Calculated properties

Ni4AgAl5 (P4/mmm), neutral Ni-on-Ag antisite, 40-atom cell, from the pure elements; BLYP (remark: doubtful: it includes the strain energy of another functional's geometry); formation energy -1.29 eV
PbLaSbO$_6$ (P312), (11$\bar{2}$0)-oriented surface, 10.9 Å thin film; HSE06; EA 4.58 eV
CuIr$_2$Sc$_3$ (Cmmm), neutral V$_{\mathrm{Sc}}$ center (14-fold site), 24-atom supercell; r²SCAN; near-Fermi-level density of states (DOS, window half-width ≈ 0.4 eV) 0.476 states/eV per atom
Mg2PtPd3 (Cmmm), (010) surface, 12.1 Å film; PBEsol; E$_{surf}$ 1.50 J m-2
Ag$_8$AuPt$_2$ (C2/m), (001)-oriented surface, 12.2 Å thin film; optB88-vdW; near-Fermi-level density of states (DOS, window half-width ≈ 0.2 eV) 0.327 states/eV per atom
CuAuK$_4$AsP (Cm); MS1; volume 28.3 Å³ per atom
Mg7Pd2Ag (P3m1); vdW-DF-C09; calculated VBM–CBM gap 0.00 eV
Pt$_6$CaB$_2$ (P6/mmm); PBEsol; bulk modulus B$_0$ 187 GPa
Sn$_2$NbS$_6$, neutral V$_{\mathrm{S}}$ center (next to 1 Nb and 2 Sn) in a sheet, 27-atom supercell; HSE06; near-Fermi-level density of states (DOS, window half-width ≈ 0.4 eV) 0.174 states/eV per atom
MoSi2-type AlAu$_2$, (100)-oriented surface, 11.7 Å thin film; vdW-DF-cx (remark: doubtful: it includes the strain energy of another functional's geometry); E$_{surf}$ 1.67 J m-2
ordered Rb$_{0.5}$K$_{0.5}$Cl (Fm$\bar{3}$m); PET-OMAD-S+D3(BJ) (machine-learned potential); polycrystalline longitudinal sound velocity 3.741 km/s; transverse wave speed c$_T$ in a polycrystalline solid 2.137 km/s; θ$_D$ from the mean sound velocity 238.4 K [experimental value: Rb0.5K0.5Cl (alloy, rock salt, Fm-3m): longitudinal speed of sound 3.393 km/s (300 K, Hill average from single-crystal constants, resonance), transverse speed of sound 1.851 km/s (300 K, Hill average from single-crystal constants, resonance), Debye temperature 191 K (300 K, from elastic constants, Hill average from single-crystal constants, resonance)]
W$_4$Ti$_3$ (Fmm2), (100)-oriented surface, 7.9 Å thin film; PBEsol; E$_{surf}$ 3.09 J m-2
rock salt ScN (Fm$\bar{3}$m), neutral V$_{\mathrm{N}}$ center, scandium-rich, 32 atoms/cell; PET-OMat-S (machine-learned potential); formation energy -0.49 eV
Ir7Rh (Fm-3m), neutral Ir vacancy (next to 12 Ir), 32-atom cell; r²SCAN; near-Fermi-level density of states (DOS, window half-width ≈ 0.4 eV) 0.966 states/eV per atom
Pt2NiCuAl2 (R3m), neutral Al vacancy (site 1 of 2), 24-atom cell, from the pure elements; vdW-DF2 (remark: doubtful: it includes the strain energy of another functional's geometry); formation energy 1.52 eV
In$_2$Pt$_3$ (P6$_3$/mmc), Hf$_{\mathrm{In}}$ center (site 2 of 3), sublattice concentration 1/16; HSE06; energy of substitution -1.02 eV
high-temperature BaSiO$_3$, vanadium on the silicon site, sublattice concentration 1/8; PBEsol; cell spin magnetic moment 1 μB; maximum local spin moment 0.724 μB
barium nickel trioxide (P6$_3$mc), P$_\text{Ni}$ defect, 25% P-doped; r²SCAN; cell spin magnetic moment 1 μB; maximum local spin moment 0.829 μB
CuScCaSe$_3$ (P2$_1$/m); r2SCAN+D3(BJ); volume 21.6 Å³ per atom
TaGaO$_4$ (Cmmm), S$_{\mathrm{O}}$ center (next to 1 Ga and 2 Ta), sublattice concentration 1/16; HSE06; lattice parameter a 6.434 angstrom; cell length b 7.346 angstrom; lattice constant c 3.029 angstrom; average of the 3 shortest interatomic distances from the doping site 2.376 angstrom; per-atom volume change ΔV/V$_0$ 9.587 %
stannite SnHgCu$_2$Te$_4$, Mo$_{\mathrm{Hg}}$ center, sublattice concentration 1/4; PBEsol (remark: doubtful: the moment doesn't fit the electron count, so bands are partly filled on this k-mesh); cell spin magnetic moment 1.338 μB; maximum local spin moment 0.814 μB
Mg2Ga2Al3 (C2/m), (100) surface, 14.2 Å film; mBEEF (remark: doubtful: it includes the strain energy of another functional's geometry); E$_{surf}$ 0.72 J m-2
Cd$_4$Mg$_2$SSe$_5$ (Pm), Te$_{\mathrm{Se}}$ center (site 1 of 5), sublattice concentration 1/10; mBEEF (remark: doubtful: it includes the strain energy of another functional's geometry); energy of substitution 0.59 eV
Ni3Zn2B (C2/m), P substituting for B, 1 in 6; WC; near-Fermi-level density of states (DOS, window half-width ≈ 0.4 eV) 0.417 states/eV per atom